r2SCAN meta-GGA run on Fe2Rh in Cmcm, (131) surface finished: work function Φ = 4.71 eV
r2SCAN meta-GGA run on (110) alpha-Pa surface finished: work function Φ = 3.54 eV
r2SCAN meta-GGA run on (211) HfMoAl surface in #74 finished: work function Φ = 3.98 eV
r²SCAN+rVV10 run on (100) La5Pb4 surface in #62 finished: work function Φ = 2.82 eV
r2SCAN meta-GGA run on (011) Sc12MgCo5 surface in #71 finished: work function Φ = 3.59 eV
r2SCAN meta-GGA run on (10-12) BaAu2 surface in #191 finished: work function Φ = 2.94 eV
r2SCAN meta-GGA run on (110) UNi4Pt surface in #216 finished: work function Φ = 3.82 eV
r2SCAN meta-GGA run on La3Co4Si4 in Immm, (100) surface finished: work function Φ = 3.57 eV
r2SCAN meta-GGA run on (201) Sc5HfN5 surface in #12 finished: work function Φ = 2.32 eV
r2SCAN meta-GGA run on (213) SrNi2Si2N surface in #139, spin-paired calculation finished: work function Φ = 3.27 eV
r²SCAN+rVV10 run on (116) SrCu2As2 surface in #139 finished: work function Φ = 3.87 eV
r2SCAN meta-GGA run on (001) MgTiPt2 surface in #123 finished: work function Φ = 3.64 eV
r2SCAN meta-GGA run on (20-21) NiAs-type PtPb surface finished: work function Φ = 4.24 eV
r2SCAN meta-GGA run on (100) ScO surface in #225 finished: work function Φ = 2.15 eV
r2SCAN meta-GGA run on (10-12) Ti3MoIr2 surface in #164 finished: work function Φ = 4.63 eV
DFT (PBEsol) run on TaNb2B4 in Immm, (015) surface finished: work function Φ = 4.54 eV